Compound	Space group	System	Functional	Linear thermal expansivity α averaged over 300–1200 K in MD with a foundation potential [×10⁻⁶ K⁻¹]	Axial CTE anisotropy α_max − α_min (300–1200 K, universal MLIP MD) [×10⁻⁶ K⁻¹]
YZrSi2	P21/m	temperature: 1200	PET-MAD	11.2	15.6